DFT results

We ran CAM-B3LYP on Ca3Bi3As2PSeS2 (space group P1) (remark: doubtful: it includes the strain energy of another functional's geometry) and found that its E_mix (ref. Ca₃Bi₃As₂PS₃ and Ca₃Bi₃As₂PSe₃, both Cm) is 1.429 meV atom⁻¹.